Computed values

| compound | symmetry | case | theory | remark | specific surface energy [J/m²] |
|---|---|---|---|---|---|
| (110)-oriented W<sub>2</sub>MoGe<sub>3</sub>Si<sub>3</sub> surface | I4mm | 4.6 Å film | HSE06 | doubtful: it includes the strain energy of another functional's geometry | 2.18 |
| Sr2PtZn | P21/m | (010) surface, 4.4 Å film | r²SCAN+SOC | doubtful: it includes the strain energy of another functional's geometry | 0.60 |